BiCoLa3 (I4/mcm), arsenic replacing bismuth, 1 in 6 | r²SCAN | substitutional energy 0.02 eV
Fe2PdTi3, (110)-oriented film, about 8 Å thick (on the ordered crystal's own axes), with Ru for the outermost Fe | GGA-PBEsol | E_vac − EF 4.59 eV
wurtzite-stannite Cu2CdGeS4 (Pmn21), Bi substituting for Ge, 1 in 4 | GGA-PBEsol | substitutional energy 1.47 eV
CdGeO4Zn (Imma), mercury replacing zinc, 1 in 4 | GGA-PBEsol | computed energy of the lowest unoccupied state relative to the highest occupied state 0.177 eV